GGA-PBE gives orthorhombic Cu3CSe (Pmmm) (+1% uniaxial strain parallel to [100]) a maximum first-shell bond length around copper of 2.002 Å and an average strain perpendicular to the loading direction of -0.266 %.

r²SCAN predicts that monoclinic Ni3Cu3Sn2 (Pm) (-1% uniaxial strain parallel to [100]) has a maximum first-shell bond length around copper of 2.806 Å and an average strain perpendicular to the loading direction of 0.371 %.

GGA-PBEsol predicts that CuZr (Cm) (-1.2% biaxial strain in the (100) plane) has a maximum first-shell bond length around copper of 3.250 Å and a strain perpendicular to the (100) plane of 1.958 %.

GGA-PBEsol predicts that Co3Cu3Sn2 (Pmm2) (+2.4% uniaxial strain along [100]) has a maximum first-shell bond length around copper of 2.817 Å and an average strain perpendicular to the loading direction of -0.728 %.

GGA-PBE predicts that monoclinic AgCuAl2 (P2/m) (+2.4% (001) biaxial strain) has a maximum first-shell bond length around copper of 2.969 Å and a strain perpendicular to the (001) plane of -2.683 %.

GGA-PBEsol gives orthorhombic Cu3PS4 (Pmn21) a maximum first-shell bond length around copper of 2.293 Å.

GGA-PBEsol predicts that NiCu3 (Cmmm) has a maximum first-shell bond length around copper of 2.512 Å.

GGA-PBE gives Au7Cu3 (C2) (+3% biaxial strain in the (100) plane) (remark: doubtful) a maximum first-shell bond length around copper of 3.071 Å.

LDA predicts that ε-Cu3Sn (Pmmn) (+0.75% biaxial strain in the (001) plane) has a maximum first-shell bond length around copper of 2.900 Å and a strain perpendicular to the (001) plane of -1.027 %.

r²SCAN gives orthorhombic Cu2AlGaO4 (Imm2) (-1% (001) biaxial strain) a maximum first-shell bond length around copper of 1.846 Å and a strain perpendicular to the (001) plane of 0.666 %.

PBE+D3(BJ) predicts that CuAlCl4 (P2/m) (+2.4% uniaxial strain along [100]) has a maximum first-shell bond length around copper of 2.632 Å and an average strain perpendicular to the loading direction of -0.083 %.

GGA-PBEsol predicts that monoclinic NiCu2Al (P2/m) (+1.2% (010) biaxial strain) has a maximum first-shell bond length around copper of 2.672 Å and a strain perpendicular to the (010) plane of -1.282 %.

r²SCAN predicts that PtAgCuAl (Pmmm) (-1% uniaxial strain along [010]) has a maximum first-shell bond length around copper of 2.831 Å and an average strain perpendicular to the loading direction of 0.500 %.

GGA-PBEsol gives orthorhombic CoCu2Al (Immm) a maximum first-shell bond length around copper of 2.892 Å.

GGA-PBEsol gives orthorhombic CuInAsCl (I212121) (+2.4% (001) biaxial strain) a maximum first-shell bond length around copper of 2.452 Å and a strain perpendicular to the (001) plane of -3.698 %.

GGA-PBEsol gives Hf2NiCu (Amm2) (-1% biaxial strain in the (001) plane) a maximum first-shell bond length around copper of 2.764 Å.

GGA-PBEsol gives monoclinic Cu5NiSn2 (Pm) (-0.8% uniaxial strain parallel to [001]) a maximum first-shell bond length around copper of 2.889 Å and an average strain perpendicular to the loading direction of 0.259 %.

GGA-PBE gives orthorhombic AgCuAs2S2 (Pmn21) a maximum first-shell bond length around copper of 2.455 Å.

r²SCAN gives orthorhombic Ir3CuAl12 (Pmm2) a maximum first-shell bond length around copper of 2.872 Å.

GGA-PBE predicts that orthorhombic Ni2Ag3Cu2Ga (Pmmm) has a maximum first-shell bond length around copper of 2.785 Å.

GGA-PBE predicts that orthorhombic AgCuNiSn (Pmm2) has a maximum first-shell bond length around copper of 3.033 Å.

GGA-PBEsol predicts that monoclinic Ag2CuO3 (C2/c) (+3% uniaxial strain parallel to [100]) has a maximum first-shell bond length around copper of 1.912 Å and an average strain perpendicular to the loading direction of -1.538 %.

GGA-PBE predicts that orthorhombic LiCaCu4 (Cmmm) has a maximum first-shell bond length around copper of 3.041 Å.

GGA-PBEsol predicts that orthorhombic Ni2CuSn (Ama2) (+2.4% (001) biaxial strain) has a maximum first-shell bond length around copper of 2.843 Å and a strain perpendicular to the (001) plane of -2.048 %.